First-principles data

Formula, Case, Theory, Remark, "Arrhenius desorption energy E_des of the gaseous product, T = 250 °C [eV]", Common logarithm of k_des in s⁻¹ for the volatile product at 250 °C
β-Si3N4(0001) with 6.0 OH and 6.0 NH per nm², "reaction OH* + EtOH → OEt* + H2O (EtOH = ethanol), 1.50 nm² cell, gas at 10 Pa", transition-state theory on ωB97M-V//r²SCAN+rVV10, not checked against measurements; the slab has a lower form, 0.41, 12.7
a-SiO2 with a surface OH coverage of 4.1 per nm², "reaction O-H* + SiPh(OMe)3 → O-SiPh(OMe)2* + MeOH (SiPh(OMe)3 = trimethoxy(phenyl)silane), 1.45 nm² cell, gas at 10 Pa", transition-state theory on optB88-vdW//r²SCAN+rVV10, not checked against measurements; one patch of a glass that a learned potential made; the slab has a lower form, 0.43, 11.2
a-HfO2 with a surface OH coverage of 6.7 per nm², "reaction O-H* + Hf(OtBu)4 → O-Hf(OtBu)3* + tBuOH (Hf(OtBu)4 = tetrakis(tert-butoxo)hafnium) at a full inhibitor layer of butylphosphonic acid (bound by BuPO3H2 + OH* → PC4H10O3* + H2O; 3.3 per nm²), less one molecule per cell,, 1.19 nm² cell, gas at 10 Pa", transition-state theory on ωB97M-V//r²SCAN+rVV10, "not checked against measurements; a surface atom is drawn up, over an unknown barrier; one patch of a glass that a learned potential made; the separated products may be too high; with estimated vibrations", 0.80, 11.4
amorphous Al2O3 with 7.2 OH per nm², "reaction C8H17S* + H* → OctSH at a full inhibitor layer of 1-octanethiol (bound by OctSH + OH* → C8H17S* + H2O; 4.5 per nm²), 1.11 nm² cell", transition-state theory on rev-vdW-DF2//r²SCAN+rVV10, r2SCAN+rVV10 missed its lab check on layers' densities and losses; one patch of a glass that a learned potential made; the slab has a lower form, 1.03, 10.6